DFT results

Task: estimate the r2SCAN+rVV10 shifted to the HSE06 gap result for the rubidium potassium osmium chloride RbKOsCl₆ (P312).
Answer: index of refraction at 589 nm for light polarized perpendicular to the c-axis 1.81 and refractive index for 589 nm light polarised parallel to the c-axis 1.84

Q: What does r2SCAN+rVV10 shifted to the HSE06 gap give for γ-NaAsSe₂ (Pc)?
A: The n(589 nm) at 3° from c is 3.08, the refractive index for 589 nm light polarised parallel to the b-axis is 3.12 and the refractive index at 589 nm nearly normal to the bc plane is 3.66.

Q: What does r2SCAN+rVV10 shifted to the HSE06 gap give for C₆H₅N₃O₂ (P2₁2₁2₁)?
A: The refractive index for 589 nm light polarised parallel to the a-axis is 2.07, the refractive index for 589 nm light polarised parallel to the b-axis is 2.73 and the refractive index for 589 nm light polarised parallel to the c-axis is 2.09.

Q: What does r2SCAN+rVV10 shifted to the HSE06 gap give for RbSH·H₂O (Cmc2₁)?
A: The refractive index for 589 nm light polarised parallel to the a-axis is 1.70, the refractive index for 589 nm light polarised parallel to the b-axis is 1.66 and the refractive index for 589 nm light polarised parallel to the c-axis is 1.70.